First-principles data

Crystal & Symmetry & Functional & Average distance from Y to its 11 nearest neighbors [angstrom] \\
\hline
Mg₃La₂YAg₃ & Amm2 & r2SCAN meta-GGA & 3.323 \\